[a test of r²SCAN+U's magnetic order (no splitting calculated)] BaCoO2 (space group P3121): average altermagnetic spin splitting (HSE06) = 0.000 eV
[HSE06] V₂SiO₄ (space group Pnma) (remark: from a coarse k-mesh): average altermagnetic spin splitting (HSE06) = 0.001 eV
[a study of an altermagnet's splitting in HSE06 (with r²SCAN+U's k-mesh correction)] FeF4 (space group Fdd2): average altermagnetic spin splitting (HSE06) = 0.058 eV
[a test of r²SCAN+U's magnetic order (no splitting calculated)] MnCrO(PO₄) (space group C2/c): average altermagnetic spin splitting (HSE06) = 0.000 eV
[a study of an altermagnet's splitting in HSE06 (with r²SCAN+U+rVV10's k-mesh correction)] WOCl₃ (space group P-42₁m): average altermagnetic spin splitting (HSE06) = 0.003 eV
[a test of r²SCAN+U's magnetic order (no splitting calculated)] Dy₂MnSbO₇ (space group Imma): average altermagnetic spin splitting (HSE06) = 0.000 eV
[a test of r²SCAN+U's magnetic order (no splitting calculated)] barium neodymium iron oxide BaNdFe₂O₅ (space group P4/mmm): average altermagnetic spin splitting (HSE06) = 0.000 eV
[a study of an altermagnet's splitting in HSE06 (with r²SCAN+U+rVV10's k-mesh correction)] calcium iron oxide Ca₂Fe₂O₅ (space group C2): average altermagnetic spin splitting (HSE06) = 0.080 eV
[a test of r²SCAN+U+rVV10's magnetic order (no splitting calculated)] MnSb₂F₁₂ (space group P-1): average altermagnetic spin splitting (HSE06) = 0.000 eV
[a test of r²SCAN+U's magnetic order (no splitting calculated)] barium dysprosium nickel oxide BaDy₂NiO₅ (space group Immm): average altermagnetic spin splitting (HSE06) = 0.000 eV
[a study of an altermagnet's splitting in HSE06 (with r²SCAN+U's k-mesh correction)] MnTaO₃F (space group Pc) (remark: from a coarse k-mesh): average altermagnetic spin splitting (HSE06) = 0.063 eV
[a study of an altermagnet's splitting in HSE06 (with r²SCAN+U's k-mesh correction)] zinc cobalt manganese oxide ZnCoMnO₃ (space group Cc): average altermagnetic spin splitting (HSE06) = 0.035 eV
[a study of an altermagnet's splitting in HSE06 (with PBE+U's k-mesh correction)] iron vanadium oxide Fe₂VO₅ (space group C2/c): average altermagnetic spin splitting (HSE06) = 0.233 eV
[a test of r²SCAN+U+rVV10's magnetic order (no splitting calculated)] sodium silver iron chloride Na₂AgFeCl₆ (space group P2₁/c): average altermagnetic spin splitting (HSE06) = 0.000 eV
[a study of an altermagnet's splitting in HSE06 (with r²SCAN's k-mesh correction)] La₂Cr₂O₃Se₂ (space group I4/mmm) (remark: from a coarse k-mesh): average altermagnetic spin splitting (HSE06) = 0.147 eV
[a study of an altermagnet's splitting in HSE06 (with r²SCAN+U's k-mesh correction)] NiMn(SeO₃)₂ (space group P2₁/c): average altermagnetic spin splitting (HSE06) = 0.047 eV